Calculated properties

Q: What does r2SCAN give for SrLa₂YRu (space group P4/mmm)?
A: The ħω_p (intraband, unscreened) is 2.86 eV, the lowest principal unscreened plasma frequency is 2.56 eV, the position of the lowest plasmon resonance is 10.05 eV, the total solar absorptance of an opaque surface is 43 %, the luminous transmittance of a 10 nm thick film is 28 % and the spectral extent of optical hyperbolicity is 0.00 eV.